{"compound": "ZrTeHI", "system": "nanosheet", "method": "HSE", "calculated largest energy gap near the Fermi level [eV]": 2.332, "calculated occupied-unoccupied gap [eV]": 2.332}
{"compound": "BaMg₂S₃", "space_group": "Immm", "system": "(010) face, 7.7 Å slab", "method": "GAM", "remark": "doubtful: it includes the strain energy of another functional's geometry", "surface energy per unit area [J/m²]": 0.38}
{"compound": "YMn2Ge2", "space_group": "I4/mmm", "system": "neutral Ge vacancy, 25-atom cell, from the pure elements", "method": "HSE", "remark": "doubtful: it includes the strain energy of another functional's geometry", "formation energy [eV]": 1.89}
{"compound": "BaZnO₂", "space_group": "Pnma", "system": "(100) face, 9.0 Å slab", "method": "r²SCAN", "calculated band gap [eV]": 1.71}
{"compound": "ZrMoCN", "space_group": "P3", "system": "neutral Mo vacancy (V_Mo) (6-fold site), 36-atom supercell", "method": "r²SCAN", "density of electronic states g(E) within roughly 0.4 eV on either side of the Fermi level [states/eV per atom]": 0.351}
{"compound": "MgPd₆Ag₅", "space_group": "C2/m", "system": "neutral Pd vacancy (V_Pd) (next to 6 Ag, 2 Mg and 4 Pd), 36-atom supercell", "method": "r2SCAN+D3(BJ)", "density of electronic states g(E) within roughly 0.4 eV on either side of the Fermi level [states/eV per atom]": 0.389}
{"compound": "Ir8Cu", "space_group": "I4/mmm", "system": "(100) surface, 8.1 Å film", "method": "BEEF-vdW", "electron work function [eV]": 5.15}
{"compound": "CrBr₂", "space_group": "P4₂/mnm", "method": "r2SCAN+SOC", "net spin moment [μB/atom]": 1.33}
{"compound": "Hf₂CS", "space_group": "R3m", "system": "substitutional N on the S site (N_S), 11.1% N substitution", "method": "HSEsol", "density of electronic states g(E) within roughly 0.4 eV on either side of the Fermi level [states/eV per atom]": 0.117}
{"compound": "Nb₂SSe₃", "space_group": "P6̄m2", "system": "neutral N interstitial defect (Nᵢ), 36-atom supercell", "method": "HSE06+D3(BJ)", "density of electronic states g(E) within roughly 0.4 eV on either side of the Fermi level [states/eV per atom]": 0.495}
{"compound": "Ga₆AlSb₇", "space_group": "R3", "system": "neutral Sb vacancy (V_Sb) (site 3 of 3), relative to the pure elements, supercell of 28 atoms", "method": "r²SCAN", "formation energy [eV]": 3.54}
{"compound": "ScFeAl₅", "space_group": "P4/mmm", "system": "substitutional Ni on the Fe site (Ni_Fe), 1 out of 4", "method": "HSE", "density of electronic states g(E) within roughly 0.4 eV on either side of the Fermi level [states/eV per atom]": 0.259}
{"compound": "RbKBa₄Bi₂O₁₀", "space_group": "C2/m", "method": "MACE-MPA-0 (machine-learned potential)", "Hill shear modulus [GPa]": 29.10, "modulus of elasticity (Hill average) [GPa]": 75.86, "ω_max(Γ) of the simulation cell [1/cm]": 586.0, "ΔE_mix vs. Immm KBa₂BiO₅ and Immm RbBa₂BiO₅ [meV per atom]": -0.599, "Poisson's ratio from the Hill-averaged bulk and shear moduli": 0.303, "longitudinal wave speed c_L in a polycrystal [km s⁻¹]": 4.221}
{"compound": "Au₃NbTe₄", "space_group": "P4̄3m", "system": "substitutional Pb on the Au site (Pb_Au), 1 out of 12", "method": "r²SCAN", "substitution energy [eV]": 1.50}
{"compound": "CdGaAsS", "space_group": "R3m", "system": "(112̄0) face, 12.1 Å slab", "method": "r²SCAN", "calculated band gap [eV]": 1.69}
{"compound": "Y₂ScRh₃", "system": "(010)-oriented slab, parent-cubic {110} orientation, thickness of about 14 Å, with replacement of the outermost rhodium by platinum", "method": "optB88-vdW", "remark": "doubtful", "density of electronic states g(E) within roughly 0.2 eV on either side of the Fermi level [states/eV per atom]": 0.458}